{"compound": "Ga10 La2 Pd1 (101)", "space_group": "I4/mmm", "system": "8.6 Å thick film", "method": "r2SCAN meta-GGA", "density of states within about 0.2 eV of the Fermi energy [states/eV per atom]": 0.378}